Computed values

When C on Si's site next to interstitial H in 3C-SiC [F-43m] (3C polytype, charge 0, spin 1/2, about C3v symmetry, nucleus: C with 3 C at 1.57 Å and 1 H at 1.65 Å, part of the defect and with the most spin) is calculated with r2SCAN on HSE06 geometries (remark: in a test radical the isotropic part was over 25% off the all-electron value), the isotropic ¹³C hyperfine coupling constant is 128 MHz and the axial component b of the carbon-13 hyperfine tensor (A∥ = a + 2b) is 52.9 MHz.
When gaseous ZrCpMe2 (name: (cyclopentadienyl)dimethylzirconium) is calculated with binary-encounter-Bethe (BEB) theory on G0W0 levels//ωB97X-D3(BJ) (remark: not checked against measurements), the maximum total ionisation cross section by electron impact is 25.0 Å² and the electron energy at the ionization cross section maximum is 68 eV.
We ran r2SCAN+rVV10 on a shorted FeCAP made of (001)-oriented Pca21 Hf<sub>0.5</sub>Zr<sub>0.5</sub>O<sub>2</sub> and (111)-oriented, titanium-terminated TiN electrodes (8 cation planes thick, ordered alloy, rock-salt TiN strained to fit the film, single domain, polarization counted from cubic fluorite, with Si in place of all the outermost cations at its top interface, polarized toward the top interface, planes counted from the interface that the polarization points away from) (remark: not checked against measurements; an interface reacted) and found that its out-of-plane polar displacement of cations relative to anions in cation layer 2 is 0.25 angstrom, its out-of-plane polar displacement of cations relative to anions in cation layer 3 is 0.26 angstrom, its out-of-plane polar displacement of cations relative to anions in cation layer 4 is 0.26 angstrom, its out-of-plane polar displacement of cations relative to anions in cation layer 5 is 0.26 angstrom, its out-of-plane polar displacement of cations relative to anions in cation layer 6 is 0.25 angstrom and its out-of-plane polar displacement of cations relative to anions in cation layer 7 is 0.27 angstrom.
We ran RPBE//rev-vdW-DF2 on CHCHCCO on the (100) surface of rhodium (remark: the same calculation in rev-vdW-DF2 missed its lab check) and found that its formation energy relative to CH<sub>4</sub>(g), H<sub>2</sub>O(g) and H<sub>2</sub>(g) is 5.74 eV.
We ran PBEsol ΔSCF on r2SCAN+rVV10 geometries on a C atom (bonded to 3 H and C; one of 2 alike) of intact adsorbed acetylacetone (enol) on amorphous HfO<sub>2</sub> with 6.7 F atoms/nm² (θ = 0.84 nm⁻²) (remark: not checked against measurements; one small patch, and a learned potential made the glass; the surface is metastable, as it has a lower form) and found that its ΔBE(C 1s) relative to the C bonded to 3 H and C in gaseous acacH, average of 2 such atoms is 0.36 eV.
When Si-terminated NiSi<sub>2</sub>(111) with subsurface interstitial F (5 F adatoms per cell (9.8 nm⁻²), the most weakly bound one moved to its preferred site between 2.58 and 5.16 Å deep while the rest remain adsorbed) is calculated with rev-vdW-DF2 (remark: this method missed its lab check on pure metals; reference state: metastable, as a structure with another adatom moved lies lower), the relative energy (on-surface fluorine taken as zero) is 3.28 eV.
We ran LC-ωPBE-D3(BJ)/SMD//B3LYP-D4 on the aqueous cleavage of the Ga-O bond of [Ga(OH)3-OSi(OH)3]⁻ (a cluster model of a silicate of Ga) by F⁻ (3 extra explicit H2O, [etchant] = 1 M, incoming ligand coordinates to the metal first) (remark: this method missed its lab check; continuum solvation is poor at so high a charge; includes the metal's uptake of water; the metal may hold too few waters; forms with a further bridge, which can be much lower, were left out) and found that its relative free energy of the product complex (PC) at 25 °C, with the sum of the isolated reactants set to zero is 49.8 kJ mol⁻¹.
We ran rev-vdW-DF2 on AlH(CH<sub>3</sub>)<sub>2</sub>Cl* → AlH(CH<sub>3</sub>)Cl* + CH<sub>3</sub>* on Al-terminated NiAl(100) (remark: this method puts whole depositions too far uphill; a bond is so stretched that an adsorbate may be little more than its pieces) and found that its surface reaction energy ΔE, each adsorbate in its own cell is -0.55 eV.
When the gas-phase dissociation W(CO)4(PMe3) → W(CO)4 + PMe3 is calculated with ωB97M-V//ωB97X-D3(BJ) (remark: not checked against measurements), the 0 K bond dissociation energy is 2.16 eV.
We ran HSE06 ΔSCF on r2SCAN+rVV10 geometries on a Hf atom (bonded to 4 Cl, and to 2 O of the surface) of intact adsorbed HfCl4 on OCH<sub>3</sub>-functionalized α-cristobalite SiO<sub>2</sub>(101) (4.9 groups/nm²) (θ = 0.61 nm⁻²) (remark: not checked against measurements; less sure for a transition metal in a compound) and found that its hafnium 4f7/2 core-electron binding energy shift (ΔCEBE) from Hf bonded to 4 Cl in gaseous HfCl<sub>4</sub> is -2.24 eV.
We ran HSE06 on r2SCAN geometries on a Ga atom (neighbours O at 1.81, 1.83, 1.90 and 1.99 Å; nearest metal Zn at 2.73 Å; 4.68 Å from the defect) at an O vacancy (charge +1; the missing O was bonded to 2 Ga and 1 Zn; nearest metals Ga at 1.8 Å, Zn at 1.9 Å, Ga at 2.2 Å, Ga at 2.7 Å and Zn at 3.3 Å) in amorphous ternary oxide containing gallium and zinc in a mole ratio of 2 to 1 (remark: not checked against measurements; a learned potential made the glass; this method's Ga and In couplings were 30 to 70% too small in two measured radicals; the isotropic part lacks core polarization; this form is never the stable one in HSE06) and found that its isotropic average Tr(A)/3 of the ⁶⁹Ga hyperfine tensor is 50.0 MHz, its ⁶⁹Ga hyperfine tensor eigenvalue closest to zero is 47.9 MHz, its ⁶⁹Ga hyperfine principal value (intermediate in magnitude) is 48.1 MHz and its largest-magnitude principal value of the ⁶⁹Ga hyperfine tensor is 54.0 MHz.
We ran HSE06+D3(BJ) on an S vacancy in the near-interface region of amorphous Al<sub>2</sub>O<sub>3</sub> on a single MoS<sub>2</sub> layer (1.5 Å into the monolayer MoS2 from interface 1, total charge +2, reaction: H in the S vacancy + H on a nearby anion → the vacancy + H2) (remark: one path at one site in one model; a lower spin state wasn't relaxed; not checked against measurements) and found that its forward activation energy is 0.65 eV.
When an O atom (neighbours Ga at 1.78 Å (which has 4 O), Ga at 1.84 Å (4 O), In at 2.25 Å (6 O); 3.31 Å from the defect) at an O vacancy holding one H (charge -1; as H on metal; the missing O was bonded to 3 Ga; nearest metals Ga at 2.0 Å, Ga at 2.0 Å, Ga at 2.6 Å, In at 3.2 Å and Ga at 3.3 Å) in amorphous ternary oxide containing indium and gallium in a mole ratio of 1 to 2 is calculated with HSE06 on r2SCAN geometries (remark: such values missed their lab check; a learned potential made the glass; metals trap two of the electrons, and in HSE06 such forms are almost never as stable as charge +1), the C_Q(¹⁷O) is -4.22 MHz and the electric field gradient asymmetry parameter is 0.86.
We ran B3LYP-D4/C-PCM on the transition state in the aqueous cleavage of the Si-N bond of Si(SiH3)3-NHSiH3 (a cluster model of silicon-rich nitride) by water (helped by H3PO4) (3 further explicit waters, etchant at 1 mol/L, direct path with no adduct; at this point: Si-O forms, Si-N breaks and H transfer) and found that its Si(central)–N(leaving) bond length is 2.477 angstrom, its magnitude of the imaginary vibrational frequency is 258 cm^-1, its d(Si–O) of the forming bond is 1.866 angstrom and its ∠(forming bond, bond to LG) is 179 degrees.
When Ge at the Mo(110)/α-quartz SiO<sub>2</sub>(0001) coincidence interface with O-terminated SiO<sub>2</sub> (lowest-energy interstitial site, 1 solute per 1.19 nm², 17:6 surface-cell coincidence, twist 4.7°, SiO<sub>2</sub> strain -0.9% and -4.3%) is calculated with r2SCAN meta-GGA (remark: not checked against measurements; an idealized interface, with no sites tried inside the SiO2; the partner has distorted), the energy change on moving the solute from a substitutional site in bulk Mo to the segregation site is -0.88 eV.
We ran rev-vdW-DF2 on the reaction MoO2(acac)2* → MoO2(CH3C(O)CHC(CH2)O)(acac)* + H* on Mo(321) precovered with 5.4 Si per nm² (1.67 nm² cell, acac: acetylacetonate) (remark: this method missed its lab check on clean surfaces' barriers) and found that its forward barrier E<sub>a</sub>,fwd, referenced to the adsorbed reactant is 0.66 eV and its E<sub>a</sub>,app (from the gas-phase reactant) is -3.35 eV.